First-principles data

Mn2CrGeN (space group I4/mcm, No. 140), (100) facet, d_slab = 7.8 Å by r²SCAN => calculated band gap 0.00 eV
Ge3Si5C6 (space group Cm, No. 8), neutral V_Si (site 4 of 5), cell size N_atoms = 42 by r²SCAN (remark: doubtful: the result may have an error that comes from the set-up or the analysis) => mean outward shift of the defect site's first shell of neighbours 0.366 Å
V13W3 (space group Amm2, No. 38), Mo_W (next to 12 V and 2 W), 1-in-6 replacement by MS1 (remark: doubtful: it includes the strain energy of another functional's geometry) => substitution energy -0.07 eV
SmScSi (space group I4/mmm, No. 139), (001) facet, d_slab = 7.8 Å by HSE06 => work function 2.26 eV
Fr4AuCl3 (space group Cmmm, No. 65), neutral V_Au, cell size N_atoms = 32 by r2SCAN+rVV10 => calculated widest gap near the Fermi level 2.853 eV, calculated gap between filled and empty levels 0.412 eV
Mg2MnNi3 (space group P63/mmc, No. 194) by HSE06 => density of states within about 0.4 eV of the Fermi level 0.343 states/eV per atom, spin polarisation near the Fermi level -22.08 %, largest spin moment on one atom 3.865 μB
V2Ru3Ir3 (space group P-6m2, No. 187), neutral Ir_V (site 2 of 2), cell size N_atoms = 24 by HSE06 => density of states within about 0.4 eV of the Fermi level 0.494 states/eV per atom
Co2Cu4AgAl (space group Pmm2, No. 25) by r²SCAN => volume 12.5 Å³ per atom
Pb2Sn4S3Se3 (space group P2/m, No. 10) by PBEsol => lowest optical phonon at the zone centre (negative if imaginary) 30.17 cm⁻¹
Zr2Nb2CN3 (space group R3m, No. 160), (11-20) facet, d_slab = 7.9 Å by HSE06 (remark: doubtful: it includes the strain energy of another functional's geometry) => surface energy 2.73 J/m²
Mg3HgS4 (space group Pmn21), Ag substituting for Mg (site 2 of 2), 1 in 12 by PET-OMat-S (machine-learned potential) => substitution energy 3.23 eV
Mg3Si2 (space group P43212, No. 96) by PET-MAD-S 1.6 (machine-learned potential) => formation energy -0.02 eV per atom